Compound; Symmetry; Theory; Result
Zn3BeO4; Pmn2_1; r2SCAN; "electron effective mass along the c axis 0.30 m0; m_e*[100] 0.30 m0; m_e*[010] 0.31 m0"
KScS2; R-3m; r2SCAN; "m_n* parallel to the (001) plane 0.66 m0; electron effective mass along the c axis 1.1 m0"